r2SCAN+rVV10 run on ferroelectric orthorhombic (Pca2_1) Hf₀.₅Zr₀.₅O₂ with 3.12% uncompensated oxygen vacancies (per O site), (111) film at 0% biaxial strain, one quasi-random Hf16Zr16O62 cell, uniform polarization reversal with oxygen crossing the cation planes, through Pbcm (remark: not checked against measurements) finished: switching barrier = 135.0 meV per formula unit, energy of the reversed state relative to the start, with the dopants left in place = 1.0 meV per formula unit, spontaneous polarization (half the charge switched along c) = 65.4 μC/cm², spontaneous polarization (normal to the film) = 38.3 μC/cm²
ωB97X-D3(BJ) run on protolytic cleavage of a ligand from RhCl(PF₃)₂ by HN(CH₃)₂ yielding Rh(N(CH₃)₂)(PF₃)₂ and HCl in the gas phase finished: reaction entropy at 298 K and 1 bar = -27.8 J/(mol K), zero-point contribution to the reaction enthalpy = -14.1 kJ/mol
r2SCAN+rVV10//rev-vdW-DF2 run on surface step CH₃C(N)NCH₂O* + O* → CH₃C(N)NCHO* + OH* on the (111) face of copper (remark: the same calculation in rev-vdW-DF2 missed its lab check) finished: activation barrier from the separately adsorbed reactants = 1.05 eV
RPBE//r2SCAN+rVV10 run on β-Si₃N₄(0001) at surface densities of 6.0 Cl nm⁻² and 6.0 NH nm⁻², etch step (*N)SiCl3 + HCl(g) → *NH + SiCl4(g) (HCl breaking the last Si-N back bond; once the site has reacted with 2 HCl), 1.50 nm² cell (remark: not checked against measurements; includes the strain of a crowded layer) finished: adsorption energy before reaction (negative if bound) = 0.06 eV, reaction energy (from the separated reactants to the separated products) = -1.97 eV, reaction energy (from the separated reactants to the adsorbed products, before desorption) = -1.76 eV, desorption energy of the gaseous product = -0.21 eV
r2SCAN run on a-InGaZnO₄ (cooling rate 3 K/ps), In atom (bonded to 5 O; 3.59 Å from the defect) at an O vacancy holding one H (charge -1; as H on metal; the missing O was bonded to 2 In and 1 Zn; nearest metals In at 1.8 Å, In at 1.9 Å, Zn at 2.2 Å, Ga at 3.3 Å and Zn at 3.5 Å) (remark: not checked against measurements; a learned potential made the glass; it may ionize in a larger cell; metals trap two of the electrons, and in HSE06 such forms are almost never as stable as charge +1; without the cell's charged background, about 0.2 eV higher per unit of positive charge; with the core hole its sign may differ) finished: initial-state In 1s binding-energy shift (relative to its element's mean in the defect-free film) = -0.47 eV, initial-state In 1s binding-energy shift (relative to the same atom without the defect) = -0.23 eV
r2SCAN run on an extra Ag atom in amorphous ZrSiO4, charge +2, mean over cells' lowest sites (remark: a learned potential made the glass) finished: Bader charge of Ag = 1.04 e, net spin moment = 1 μB
HSE06 run on monoclinic HfO2 (P21/c), interstitial Ta, in its lowest form at each charge (remark: the supercell may bias an open shell's anisotropy; not checked against measurements) finished: lowest principal value of the elastic dipole (positive if it expands the crystal) (charge 0) = 5.0 eV, middle principal value of the elastic dipole (positive if it expands the crystal) (charge 0) = 16.4 eV, highest principal value of the elastic dipole (positive if it expands the crystal) (charge 0) = 27.0 eV
RPBE//r2SCAN+rVV10 run on F/Si(111), coverage 5.2 F nm⁻², adsorbed on the clean 2×2 adatom/rest-atom reconstruction, reaction 1/2 F2(g) → F(surface), 1.53 nm² cell (remark: r2SCAN+rVV10 missed its lab check on metals; a rebuilt layer, which a real surface needn't reach) finished: mean reaction energy (from zero up to this coverage) = -4.32 eV, mean reaction energy (from 3.9 per nm² up to this coverage) = -4.09 eV
rev-vdW-DF2//r2SCAN+rVV10 run on F-covered monoclinic ZrO₂(1̄11), 18.0 F atoms/nm², reaction Zr* + F* + C2H6(g) → Zr(C2H5)* + HF(g) at a top Zr atom (originally bonded to 6 F; already out on the surface, 6.4 Å from its lattice site), in a rebuilt form of the surface, 1.33 nm² cell (remark: not checked against measurements; includes a rearrangement of the surface; the surface has many rebuilt forms, and lower ones may exist; the surface is metastable, as it has a lower form) finished: reaction energy of the ligand's uptake = 2.67 eV
BEEF-vdW on rev-vdW-DF2 geometries run on bare rutile TiO2(110), ordered monolayer of the amine C12H27N (R-NH2 → RNH2*, R = dodecyl), 3.49 molecules per nm², 2 per cell (remark: this kind of calculation missed its lab check; sensitive to the slab's thickness; such changes were mostly too negative) finished: change in work function on coating (the step in the vacuum level, with no band bending) = -2.12 eV
TASK on r2SCAN+rVV10 geometries run on osmium-doped 2H-WS₂ (P63/mmc) at a doping level of 7.7×10²⁰ atoms/cm³ (4.17% W-site substitution), bulk layered crystal, periodic array of neutral dopants, at the undoped r2SCAN+rVV10 lattice, site symmetry mm2, no spin-orbit coupling (remark: not checked against measurements; other states lie between the host-like edges) finished: computed change in the band gap on doping (between the host-like band edges) = 0.147 eV
HSE06-D3//r2SCAN+rVV10 run on HNMe2 adsorbed on AlN(10-10), with one NH2 on each top Al and one H on each top N, coverage 1.08 per nm², intact (remark: not checked against measurements) finished: adsorption energy (negative if bound) = -0.53 eV
HSE06 run on near-interface Ga vacancy with 2 added H in an amorphous Al₂O₃/amorphous InGaZnO₄ stack, 2.2 Å into the amorphous InGaZnO4 from interface 1 (remark: one site in one model; a metastable level; the passivant doesn't stay bonded at the defect; includes a wider rearrangement of the stack; an unsure charge correction; this method missed its lab check) finished: transition level above valence band of amorphous InGaZnO4 (0/-1) = 1.10 eV
r2SCAN molecular dynamics run on BN, B knock-on, hexagonal BN structure, bonded to 3 N, 192-atom cell at 0 K, at r2SCAN+rVV10's lattice, kicked about 3° off [-1010], 3° from pointing at a bonded neighbour, on a line that passes 0.1 Å from the N atom 1.4 Å ahead, one trajectory after a recoil of 39.1 eV finished: potential energy over the perfect crystal's (at 23.23 fs) = 24.89 eV, potential energy over the perfect crystal's (at 35.59 fs) = 28.62 eV, potential energy over the perfect crystal's (at 52.07 fs) = 23.71 eV, potential energy over the perfect crystal's (at 76.81 fs) = 22.17 eV, potential energy over the perfect crystal's (at 116.11 fs) = 18.72 eV, potential energy over the perfect crystal's (at 171.15 fs) = 17.06 eV
ωB97M-V//ωB97X-D3(BJ) run on gas-phase dissociative ionization e⁻ + YCl3(NMe3) → YCl2(NMe3)⁺ + Cl + 2 e⁻ (remark: not checked against measurements) finished: thermochemical threshold energy at 0 K = 11.12 eV
PBEsol on r2SCAN geometries run on TiB₂ (P6/mmm, No. 191), substitutional Fe on the Ti site, rich limits set by the pure elements or spontaneous vacancies, ignoring other compounds (remark: not checked against measurements; may not be converged with the cell's size) finished: solution energy (Ti-rich, Fe from bulk Fe) = 3.78 eV, solution energy (B-rich, Fe from bulk Fe) = 0.39 eV